Relaxed structures from a DFT study of Mg on In's site at the P core of the 90° Shockley partial in InP (F-43m)

They can include metastable forms and reference structures, such as a clean host or a free molecule. Learned potentials proposed many of the starting structures, and made any amorphous part.

The defect in the dipole's cell (In287MgP288, charge -1), relaxed in r2SCAN:
576
Lattice="20.4103 -20.5032 0.021 22.9027 20.5032 -0.0398 0 0 16.707" pbc="T T T"
P 11.416 -10.665 0.022
P 21.14 -7.264 0.001
P 28.313 -7.257 0
In 8.951 -6.364 0.016
In 23.55 -6.398 -0.001
In 30.714 -6.411 0.022
P 37.691 -3.938 0.003
P 8.851 -3.808 0.014
P 23.703 -3.837 -0.006
P 30.81 -3.847 0.008
In 3.961 -2.976 0.007
In 18.934 -2.987 -0.004
In 1.102 0.427 0.003
In 8.183 0.408 0.034
P 36.85 2.921 -0.019
P 22.075 2.988 -0.012
In 17.378 3.898 -0.006
In 24.493 3.864 -0.016
P 17.442 6.441 0.004
P 24.602 6.421 -0.007
P 31.878 6.375 0.042
In 19.834 7.28 -0.005
In 27.024 7.266 -0.003
In 34.303 7.25 -0.011
P 12.647 9.789 -0.014
P 19.842 9.83 0.004
P 27.054 9.829 -0.006
In 15.041 10.628 0.032
In 22.237 10.694 -0.009
In 29.473 10.69 0.007
P 22.182 13.25 -0.014
P 29.439 13.253 -0.014
In 17.39 14.025 -0.002
In 24.585 14.107 -0.02
In 19.63 17.495 -0.03
P 3.529 -0.438 0.067
In 31.884 3.79 0.073
P 15.005 13.172 0.087
In 14.546 0.592 0.194
In 33.215 -3.024 0.295
P 33.974 -0.572 0.918
In 12.056 0.595 1.461
P 36.035 -0.645 1.766
P 12.755 -3.718 1.927
In 12.674 -6.297 2.029
P 30.064 -0.489 2
In 25.4 0.445 1.984
In 40.834 0.444 2.036
P 11.424 3.038 2.011
In 6.752 3.898 2.03
In 13.787 3.941 2.046
In 9.063 7.283 2.028
P 22.834 20.058 2.046
P 17.611 -17.509 2.085
In 20.021 -16.651 2.092
P 19.907 -14.096 2.091
P 27.08 -14.058 2.065
In 15.021 -13.274 2.095
In 22.313 -13.242 2.09
P 15.034 -10.69 2.092
P 22.285 -10.684 2.087
P 29.449 -10.678 2.076
In 31.859 -9.895 2.087
In 10.215 -9.761 2.115
In 17.461 -9.828 2.093
In 24.685 -9.82 2.087
P 31.847 -7.359 2.092
P 17.519 -7.26 2.098
P 24.725 -7.264 2.085
P 10.232 -7.174 2.102
In 19.946 -6.406 2.091
In 27.126 -6.416 2.082
P 27.237 -3.859 2.072
P 5.221 -3.812 2.107
P 20.104 -3.845 2.095
In 36.521 -3.152 2.116
In 22.53 -2.967 2.077
In 29.636 -3.028 2.085
In 7.645 -2.912 2.141
In 15.282 -2.929 2.057
P 15.909 -0.442 2.115
P 22.955 -0.428 2.055
In 4.78 0.433 2.131
In 18.282 0.423 2.105
P 4.388 2.979 2.07
P 18.508 2.98 2.081
P 25.713 2.994 2.06
In 35.527 3.703 2.073
In 28.172 3.822 2.063
In 20.901 3.852 2.081
P 35.502 6.31 2.065
P 21.007 6.409 2.085
P 28.244 6.393 2.08
P 13.84 6.474 2.081
In 30.677 7.246 2.132
In 16.245 7.262 2.093
In 23.407 7.28 2.082
P 16.244 9.806 2.116
P 23.437 9.839 2.082
P 30.704 9.829 2.097
In 18.635 10.659 2.094
In 25.847 10.7 2.081
P 18.585 13.209 2.097
P 25.811 13.262 2.072
In 20.968 14.086 2.078
In 28.227 14.131 2.077
P 20.835 16.641 2.059
In 23.22 17.513 2.05
In 34.229 -6.535 2.223
P 33.019 2.884 2.24
P 7.235 -0.373 2.252
P 34.168 -4.005 2.409
In 32.386 0.388 2.656
P 12.32 -0.418 3.853
In 28.841 0.431 4.029
In 37.078 0.414 3.991
In 11.646 -2.884 4.087
P 26.452 -0.437 4.127
P 39.564 -0.44 4.063
P 14.923 2.971 4.119
P 36.841 2.962 4.147
P 7.873 3.107 4.141
In 39.276 3.831 4.129
In 10.265 3.94 4.11
P 10.255 6.482 4.118
P 24.436 16.65 4.143
In 19.637 17.525 4.138
P 21.221 -17.518 4.179
In 23.621 -16.66 4.182
P 16.27 -14.108 4.178
P 23.503 -14.105 4.178
In 18.69 -13.251 4.178
In 25.898 -13.25 4.171
P 11.42 -10.681 4.194
P 18.675 -10.689 4.176
P 25.854 -10.698 4.173
In 28.251 -9.869 4.168
In 13.833 -9.77 4.171
In 21.089 -9.833 4.175
P 21.143 -7.273 4.173
P 28.252 -7.328 4.173
P 13.861 -7.184 4.15
In 30.665 -6.586 4.186
In 16.312 -6.367 4.181
In 23.548 -6.402 4.17
In 9.031 -6.234 4.194
P 30.644 -4.063 4.164
P 37.708 -3.915 4.218
P 16.434 -3.803 4.189
P 23.693 -3.846 4.164
P 9.066 -3.627 4.199
In 3.935 -2.986 4.184
In 18.903 -2.967 4.176
In 26.1 -2.983 4.158
P 3.534 -0.444 4.174
P 19.366 -0.436 4.233
In 1.127 0.434 4.15
In 14.717 0.399 4.192
In 21.797 0.435 4.173
P 22.09 2.986 4.163
P 29.356 2.952 4.182
In 17.312 3.828 4.161
In 24.508 3.856 4.151
P 17.408 6.387 4.18
P 24.617 6.42 4.163
P 31.877 6.353 4.242
In 19.803 7.247 4.172
In 34.309 7.232 4.16
In 12.653 7.289 4.168
In 27.037 7.282 4.163
P 12.64 9.828 4.174
P 19.828 9.802 4.178
P 27.08 9.852 4.164
In 15.051 10.613 4.213
In 22.222 10.677 4.171
In 29.502 10.738 4.175
P 22.173 13.234 4.165
P 29.508 13.32 4.159
In 17.395 14.036 4.194
In 24.574 14.095 4.158
In 31.855 3.769 4.324
P 15.026 13.149 4.268
In 8.359 0.589 4.38
In 32.934 -3.123 4.487
P 32.253 -0.636 5.14
In 10.844 0.589 5.65
P 30.171 -0.63 5.95
P 36.123 -0.503 6.147
In 40.814 0.431 6.149
In 29.589 -3.124 6.241
In 25.363 0.461 6.242
P 11.43 3.038 6.174
In 20.892 3.837 6.247
In 13.821 3.856 6.221
In 28.132 3.857 6.243
P 13.834 6.413 6.238
In 9.065 7.278 6.22
In 23.404 7.266 6.25
P 25.802 13.244 6.243
In 28.215 14.11 6.24
P 20.834 16.651 6.23
In 23.22 17.524 6.229
P 22.848 20.074 6.196
P 17.594 -17.519 6.262
In 20.011 -16.663 6.267
P 19.898 -14.104 6.27
P 27.08 -14.064 6.273
In 22.306 -13.252 6.268
In 15.066 -13.227 6.268
P 15.051 -10.658 6.256
P 22.276 -10.692 6.267
P 29.449 -10.679 6.26
In 31.854 -9.875 6.288
In 10.218 -9.768 6.281
In 17.477 -9.817 6.263
In 24.676 -9.829 6.259
P 17.531 -7.257 6.255
P 24.709 -7.275 6.262
P 31.845 -7.336 6.3
P 10.232 -7.179 6.278
In 19.955 -6.406 6.26
In 27.112 -6.448 6.264
In 12.672 -6.301 6.263
P 20.109 -3.85 6.253
P 27.194 -3.895 6.26
P 5.201 -3.84 6.262
P 12.743 -3.716 6.269
In 36.505 -3.05 6.283
In 22.533 -2.977 6.255
In 7.612 -2.918 6.264
In 15.251 -2.914 6.299
P 6.99 -0.43 6.314
P 22.957 -0.439 6.259
In 4.621 0.426 6.296
In 18.123 0.429 6.306
P 4.378 2.985 6.257
P 18.485 2.975 6.254
P 25.691 3.006 6.252
In 35.635 3.836 6.279
In 6.753 3.889 6.256
P 21.001 6.398 6.257
P 28.232 6.418 6.261
P 35.552 6.4 6.254
In 16.23 7.243 6.271
In 30.665 7.267 6.306
P 16.241 9.791 6.3
P 23.433 9.826 6.255
P 30.7 9.843 6.27
In 18.635 10.643 6.268
In 25.844 10.684 6.251
P 18.594 13.193 6.272
In 20.971 14.093 6.251
In 34.238 -6.528 6.371
P 15.662 -0.378 6.415
P 33.215 2.937 6.432
P 34.188 -3.986 6.492
In 33.841 0.459 6.837
P 10.574 -0.434 8.027
In 29.132 0.437 8.191
In 37.352 0.399 8.186
In 25.892 -13.201 8.346
P 25.873 -10.651 8.349
In 28.278 -9.818 8.346
P 13.895 -7.231 8.327
In 16.336 -6.398 8.349
P 16.487 -3.844 8.345
P 23.698 -3.838 8.348
In 18.933 -2.988 8.349
In 26.106 -2.958 8.343
In 11.271 -2.902 8.259
P 19.367 -0.454 8.343
P 39.743 -0.455 8.283
P 26.642 -0.43 8.258
In 21.771 0.439 8.327
P 7.931 2.984 8.322
P 22.073 2.988 8.341
P 29.391 2.98 8.309
P 15.002 3.105 8.334
In 39.283 3.848 8.327
In 10.292 3.894 8.274
In 17.378 3.898 8.348
In 24.49 3.865 8.338
P 10.253 6.442 8.3
P 24.599 6.421 8.345
In 12.655 7.249 8.325
In 34.306 7.246 8.35
In 19.834 7.278 8.349
P 12.648 9.79 8.339
P 27.052 9.831 8.346
In 22.237 10.692 8.345
P 22.184 13.249 8.34
P 29.439 13.254 8.337
In 24.587 14.106 8.333
P 24.456 16.662 8.316
In 19.635 17.493 8.326
P 21.212 -17.52 8.358
In 23.609 -16.658 8.361
P 16.274 -14.094 8.362
P 23.508 -14.098 8.356
In 18.694 -13.241 8.361
P 11.416 -10.67 8.376
P 18.673 -10.678 8.357
In 13.841 -9.803 8.352
In 21.088 -9.825 8.355
P 21.139 -7.264 8.355
P 28.305 -7.264 8.354
In 8.951 -6.364 8.368
In 23.549 -6.399 8.353
In 30.706 -6.427 8.378
P 30.784 -3.863 8.366
P 37.691 -3.932 8.361
P 8.852 -3.808 8.367
In 3.963 -2.975 8.36
P 3.532 -0.438 8.419
In 1.106 0.428 8.356
In 8.184 0.408 8.387
P 36.871 2.934 8.352
P 17.442 6.441 8.358
P 31.88 6.361 8.39
In 27.02 7.269 8.351
P 19.843 9.827 8.358
In 15.042 10.628 8.388
In 29.471 10.692 8.358
P 15.004 13.175 8.447
In 17.39 14.025 8.354
In 14.546 0.591 8.548
In 31.872 3.777 8.474
In 33.189 -3.082 8.652
P 33.93 -0.612 9.27
In 12.055 0.595 9.815
P 36.003 -0.624 10.116
P 12.755 -3.717 10.28
In 25.391 0.447 10.342
P 17.616 -17.507 10.447
In 20.025 -16.65 10.449
P 19.908 -14.095 10.446
P 27.08 -14.059 10.419
In 22.314 -13.242 10.444
P 15.034 -10.69 10.447
P 22.285 -10.684 10.441
P 29.449 -10.679 10.43
In 31.86 -9.897 10.442
In 17.461 -9.828 10.448
In 24.685 -9.82 10.441
P 31.847 -7.361 10.447
P 24.723 -7.266 10.439
In 19.945 -6.406 10.445
In 27.124 -6.419 10.439
In 12.674 -6.296 10.383
P 27.232 -3.862 10.428
P 20.102 -3.846 10.449
In 22.528 -2.969 10.433
In 15.283 -2.929 10.411
P 30.054 -0.494 10.351
P 22.949 -0.428 10.409
In 40.844 0.447 10.395
P 4.388 2.979 10.424
P 11.424 3.039 10.365
P 18.508 2.98 10.435
P 25.71 2.995 10.413
In 35.531 3.702 10.446
In 28.168 3.826 10.427
In 6.752 3.897 10.384
In 13.787 3.941 10.399
In 20.901 3.851 10.435
P 35.503 6.309 10.426
P 21.007 6.408 10.439
P 28.242 6.397 10.431
P 13.84 6.474 10.434
In 9.064 7.282 10.382
In 16.245 7.262 10.447
In 23.407 7.279 10.438
P 23.437 9.839 10.436
P 30.703 9.832 10.445
In 18.636 10.659 10.447
In 25.848 10.7 10.435
P 18.586 13.208 10.449
P 25.812 13.262 10.426
In 20.969 14.085 10.431
In 28.227 14.132 10.43
P 20.839 16.64 10.413
In 23.223 17.512 10.403
P 22.84 20.058 10.399
In 15.021 -13.273 10.454
In 10.215 -9.76 10.468
P 17.518 -7.26 10.452
P 10.232 -7.172 10.455
P 5.222 -3.812 10.46
In 36.509 -3.138 10.465
In 29.63 -3.032 10.455
In 7.646 -2.911 10.494
P 15.909 -0.442 10.469
In 4.781 0.433 10.485
In 18.282 0.423 10.46
In 30.675 7.251 10.479
P 16.244 9.807 10.471
In 34.226 -6.53 10.583
P 7.236 -0.373 10.605
P 33.022 2.881 10.611
P 34.161 -3.996 10.777
In 32.358 0.398 11.049
P 12.32 -0.418 12.207
In 11.646 -2.883 12.441
P 39.569 -0.441 12.409
In 28.838 0.434 12.386
In 37.076 0.398 12.407
P 21.223 -17.518 12.536
In 23.622 -16.66 12.537
P 16.269 -14.111 12.534
P 23.503 -14.105 12.532
In 18.688 -13.252 12.533
In 25.898 -13.25 12.525
P 11.42 -10.675 12.547
P 18.675 -10.69 12.531
P 25.854 -10.698 12.527
In 28.251 -9.869 12.522
In 13.833 -9.768 12.526
In 21.089 -9.833 12.529
P 21.142 -7.274 12.528
P 28.252 -7.328 12.528
P 13.862 -7.182 12.504
In 30.666 -6.584 12.543
In 16.313 -6.366 12.536
In 23.548 -6.402 12.525
In 9.031 -6.233 12.547
P 30.656 -4.067 12.52
P 16.435 -3.802 12.543
P 23.693 -3.846 12.519
In 3.936 -2.987 12.538
In 18.903 -2.967 12.531
In 26.1 -2.982 12.515
P 3.536 -0.444 12.528
P 26.45 -0.436 12.479
In 1.129 0.434 12.506
In 14.717 0.399 12.546
In 21.798 0.435 12.53
P 14.923 2.971 12.472
P 22.09 2.986 12.517
P 29.364 2.956 12.531
P 36.834 2.954 12.517
P 7.873 3.107 12.495
In 17.312 3.828 12.515
In 39.264 3.828 12.488
In 10.265 3.94 12.464
In 24.509 3.856 12.507
P 17.409 6.387 12.533
P 24.618 6.42 12.517
P 10.255 6.482 12.472
In 19.804 7.247 12.526
In 34.305 7.237 12.519
In 12.653 7.289 12.522
In 27.039 7.282 12.519
P 12.64 9.827 12.529
P 19.829 9.802 12.531
P 27.081 9.853 12.518
In 22.223 10.677 12.525
In 29.502 10.738 12.527
P 22.174 13.234 12.519
P 29.509 13.32 12.512
In 17.393 14.041 12.543
In 24.575 14.095 12.512
P 24.436 16.65 12.497
In 19.635 17.525 12.489
P 37.707 -3.914 12.559
P 9.066 -3.627 12.552
P 19.367 -0.436 12.587
P 31.871 6.373 12.584
In 15.049 10.618 12.567
P 15.024 13.154 12.624
In 8.358 0.589 12.734
In 31.866 3.794 12.707
In 32.928 -3.072 12.856
P 32.294 -0.605 13.503
In 10.844 0.588 14.003
P 30.194 -0.632 14.278
P 36.056 -0.532 14.498
In 40.811 0.426 14.504
P 11.43 3.038 14.528
P 22.847 20.073 14.548
P 17.59 -17.522 14.616
In 20.006 -16.665 14.621
P 19.897 -14.106 14.624
P 27.08 -14.064 14.627
In 22.305 -13.252 14.622
In 15.058 -13.231 14.621
P 15.05 -10.66 14.609
P 22.277 -10.693 14.621
P 29.45 -10.679 14.614
In 31.854 -9.873 14.643
In 10.218 -9.764 14.634
In 17.476 -9.818 14.617
In 24.676 -9.828 14.613
P 17.531 -7.257 14.609
P 24.711 -7.274 14.616
P 10.232 -7.176 14.632
In 19.956 -6.405 14.614
In 27.115 -6.445 14.619
In 12.672 -6.299 14.617
P 27.201 -3.893 14.614
P 5.2 -3.841 14.617
P 20.11 -3.85 14.608
P 12.743 -3.714 14.622
In 29.598 -3.118 14.592
In 22.535 -2.976 14.61
In 36.518 -3.031 14.628
In 7.612 -2.918 14.618
P 22.961 -0.439 14.615
In 25.371 0.459 14.601
P 4.378 2.984 14.611
P 18.486 2.975 14.608
P 25.693 3.005 14.605
In 20.892 3.838 14.601
In 35.563 3.821 14.63
In 6.753 3.889 14.61
In 13.821 3.856 14.575
In 28.138 3.853 14.594
P 13.834 6.412 14.592
P 21.002 6.399 14.611
P 28.235 6.417 14.614
P 35.548 6.396 14.606
In 16.229 7.244 14.623
In 9.065 7.278 14.574
In 23.405 7.266 14.604
P 23.434 9.827 14.609
P 30.7 9.849 14.623
In 18.634 10.645 14.62
In 25.845 10.684 14.606
P 18.593 13.194 14.622
P 25.802 13.244 14.598
In 20.969 14.094 14.604
In 28.216 14.109 14.594
P 20.832 16.651 14.582
In 23.218 17.524 14.582
P 31.847 -7.335 14.654
In 34.235 -6.508 14.726
In 15.251 -2.913 14.653
P 6.989 -0.431 14.668
In 4.62 0.426 14.652
In 18.124 0.429 14.66
In 30.668 7.273 14.658
P 16.241 9.791 14.651
P 34.196 -3.974 14.843
P 15.662 -0.377 14.769
P 33.166 2.909 14.758
Mg 33.834 0.478 15.206
P 10.573 -0.434 16.381
In 29.166 0.432 16.517
In 37.325 0.375 16.495
In 11.271 -2.902 16.613
P 39.733 -0.455 16.633
P 26.661 -0.428 16.611
In 10.291 3.894 16.628
P 21.212 -17.521 16.711
In 23.609 -16.657 16.715
P 16.27 -14.1 16.713
P 23.508 -14.097 16.71
In 18.689 -13.244 16.713
In 25.892 -13.199 16.699
P 18.672 -10.681 16.71
P 25.875 -10.649 16.702
In 13.842 -9.801 16.704
In 21.087 -9.825 16.708
In 28.28 -9.812 16.699
P 13.896 -7.23 16.681
In 16.336 -6.397 16.702
P 16.488 -3.843 16.698
In 26.112 -2.953 16.693
P 19.369 -0.454 16.697
In 21.773 0.439 16.681
P 7.931 2.983 16.676
P 29.398 2.98 16.66
P 15.002 3.105 16.687
In 39.26 3.838 16.674
P 10.253 6.441 16.654
In 12.655 7.249 16.679
P 24.453 16.663 16.67
